Si-Ba-B-O-N glass (cation ratio Si:Ba:B = 57:27:16, N/(N+O) = 0.55); r2SCAN+rVV10 (remark: a learned potential made the glass); longitudinal speed of sound 5.43 km s⁻¹; transverse sound velocity vt 2.97 km s⁻¹
amorphous Si71Zr20B9 oxide; r2SCAN+rVV10 (remark: a learned potential made the glass); longitudinal speed of sound 5.03 km s⁻¹; transverse sound velocity vt 3.00 km s⁻¹
SiKBOx glass (Si:K:B = 50:29:21); r2SCAN+rVV10 (remark: a learned potential made the glass); longitudinal speed of sound 4.23 km s⁻¹; transverse sound velocity vt 2.40 km s⁻¹
niobium lanthanum oxide glass (La/(Nb+La) = 0.07); r2SCAN+rVV10 (remark: a learned potential made the glass); longitudinal speed of sound 4.58 km s⁻¹; transverse sound velocity vt 2.52 km s⁻¹
Si-B-O-N glass (cation ratio Si:B = 92:8, N/(N+O) = 0.6); r2SCAN+rVV10 (remark: a learned potential made the glass); longitudinal speed of sound 8.61 km s⁻¹; transverse sound velocity vt 4.98 km s⁻¹
Si-Mg-Y-B-O-N glass (cation ratio Si:Mg:Y:B = 62:17:11:10, N/(N+O) = 0.2); r2SCAN+rVV10 (remark: a learned potential made the glass); longitudinal speed of sound 6.45 km s⁻¹; transverse sound velocity vt 3.64 km s⁻¹
Al-B-O-N glass (cation ratio Al:B = 52:48, N/(N+O) = 0.24); r2SCAN+rVV10 (remark: a learned potential made the glass); longitudinal speed of sound 7.64 km s⁻¹; transverse sound velocity vt 4.25 km s⁻¹
SiBOx glass (Si:B = 61:39); r2SCAN+rVV10 (remark: a learned potential made the glass); longitudinal speed of sound 5.15 km s⁻¹; transverse sound velocity vt 2.97 km s⁻¹
BSiOx glass (B:Si = 59:41); r2SCAN+rVV10 (remark: a learned potential made the glass); longitudinal speed of sound 4.39 km s⁻¹; transverse sound velocity vt 2.50 km s⁻¹
amorphous B57Mg31Si12 oxide; r2SCAN+rVV10 (remark: a learned potential made the glass); longitudinal speed of sound 5.94 km s⁻¹; transverse sound velocity vt 3.22 km s⁻¹
SiBOx glass (Si:B = 54:46); r2SCAN+rVV10 (remark: a learned potential made the glass); longitudinal speed of sound 4.72 km s⁻¹; transverse sound velocity vt 2.87 km s⁻¹
Si-Al-B-O-N glass (cation ratio Si:Al:B = 65:18:17, N/(N+O) = 0.64); r2SCAN+rVV10 (remark: a learned potential made the glass); longitudinal speed of sound 9.04 km s⁻¹; transverse sound velocity vt 5.19 km s⁻¹